When AuNi5 (P4/mmm) is calculated with GGA-PBEsol, the density of states N(E) averaged over approximately EF ± 0.2 eV is 1.590 states/eV per atom, the spin polarization ratio near the Fermi energy is -75.14 %, the Hill-averaged shear modulus GH is 78.78 GPa, the isotropic Young's modulus in the Voigt–Reuss–Hill (VRH) scheme is 210.4 GPa, the elastic tensor component C11 is 330.6 GPa and the elastic tensor component C12 is 141.8 GPa.
We ran GGA-PBEsol on Al4ZnMgO8 (R3m) (remark: doubtful) and found that its harmonic average of the effective mass of holes over crystal directions is 1.303 m₀.
When hexagonal molybdenum monophosphide (+2.25% [11-20]/[1-100] shear strain) is calculated with HSE, the lowest ω_opt(Γ) (< 0 if imaginary) is 420.4 cm⁻¹.
We ran HSE on BaThRbCsS4 (P2/m) (remark: without LO-TO splitting) and found that its highest optical phonon frequency at Γ is 284 cm⁻¹.
We ran r2SCAN+D3(BJ) on Pt3SSe5 (P3m1) (remark: without LO-TO splitting) and found that its highest optical phonon frequency at Γ is 317 cm⁻¹.
We ran LDA on Sn2ZrN4 (R3m) and found that its cell volume per atom is 13.0 Å³ per atom.
When AuNb3 (P4/mmm) is calculated with r²SCAN, the density of states N(E) averaged over approximately EF ± 0.2 eV is 0.894 states/eV per atom, the mean Fermi velocity ⟨vF⟩ is 3.907 10⁵ m/s, the orientationally averaged unscreened plasma frequency is 5.205 eV, the Drude plasma frequency for light polarized in the basal plane is 4.980 eV, the intraband plasma energy for polarisation parallel to the c axis is 5.630 eV and the ρ0λ averaged over transport directions is 8.881 10⁻¹⁶ Ω m².
We ran PET-MAD-S 1.6 (machine-learned potential) on AgLaMgNa (F-43m) and found that its isotropic aggregate VP is 3.259 km s⁻¹, its transverse sound velocity vt of the polycrystalline aggregate is 1.575 km s⁻¹ and its Debye temperature (elastic) is 176.8 K.